DFT (r2SCAN) run on LaPN2 (No. 15) finished: La root mean square displacement (1D RMSD) at 298 K = 0.084 Å, P root mean square displacement (1D RMSD) at 298 K = 0.105 Å, N root mean square displacement (1D RMSD) at 298 K = 0.102 Å
r2SCAN+U run on KGe2V3O9 (No. 194) finished: √⟨u_c²⟩ of K at 298 K = 0.100 Å, root-mean-square displacement of potassium perpendicular to the c axis at 298 K = 0.187 Å, √⟨u_c²⟩ of Ge at 298 K = 0.060 Å, root-mean-square displacement of germanium perpendicular to the c axis at 298 K = 0.067 Å, √⟨u_c²⟩ of V at 298 K = 0.089 Å, root-mean-square displacement of vanadium perpendicular to the c axis at 298 K = 0.062 Å
r2SCAN+rVV10 run on aluminum thiophosphate (AlPS4) (No. 23), at 600 K finished: lattice thermal conductivity (kL) = 3.0 W/m·K, lattice thermal conductivity without isotope scattering = 3.0 W/m·K, lattice thermal conductivity at a crystallite size of 100 nm = 2.6 W/m·K, thermal diffusivity due to phonons = 1.9 mm²/s, isochoric volumetric heat capacity = 1.61 MJ/(m³ K), specific-heat-weighted anharmonic phonon linewidth in percent of frequency = 6.5
HSE06 with spin–orbit coupling run on Ba2ZnO3 (C2/c), electrons finished: Seebeck coefficient (1e+18 cm⁻³ doping, 600 K) = -460 μV/K, Seebeck coefficient (1e+19 cm⁻³ doping, 600 K) = -267 μV/K, Seebeck coefficient (1e+20 cm⁻³ doping, 600 K) = -113 μV/K, Seebeck coefficient (1e+21 cm⁻³ doping, 600 K) = -64 μV/K
r2SCAN+rVV10 run on C2H8MnN10 (No. 4) finished: Ps = 0.7 μC/cm², ferroelectric switching barrier (upper bound) = 14.7 meV/atom, upper bound on the polar well depth = 9.0 meV/atom, excess energy of the non-polar reference phase over the polar crystal = 9.0 meV/atom
r2SCAN+rVV10 run on sulvanite Cu3NbTe4 (No. 215), at 600 K finished: cubic anharmonic force as a percentage of the harmonic force at classical thermal displacements = 27, percentage of the inverse lifetime of heat-carrying phonons due to four-phonon collisions = 15, tunnelling contribution as a percentage of thermal conductivity = 3
DFT (r2SCAN) run on LiCaGaN2 (No. 14) finished: distance between the nearest gallium and nitrogen atoms = 1.97 Å, distance between the nearest lithium and nitrogen atoms = 2.06 Å, distance between the nearest calcium and nitrogen atoms = 2.43 Å
DFT (r2SCAN) run on LaIrO3 (No. 62) finished: static dielectric constant = 20.0